Simulation summary

crystal	system	functional	average length of the bonds undergoing the stretching vibration [Å]
β-Si₃N₄(0001) surface terminated with 6.0 NH₂ and 6.0 NH per nm²	band of the Si-N stretch of NH2 bonded to Si (mixed with the motion of the slab's own bonds; 3 modes per cell) at the reacting site before the step N-H* + Hf(OMe)4 → N-Hf(OMe)3* + MeOH, cell covering 1.5 square nanometres	rev-vdW-DF2	1.741